Simulation summary

- gas-phase reaction ZnEt2(PMe3) → ZnEt2 + PMe3: PBE0-D3(BJ) Zn-P internuclear distance to the outgoing ligand in the undissociated reactant 2.696 Å, sum of Wiberg-Mayer bond orders to the leaving ligand 0.12, relaxed force constant of the dissociating bond 17 N/m, net Bader charge on the leaving group in the reactant 0.12 e, ΔE_elec for dissociation into unrelaxed fragments 61 kJ/mol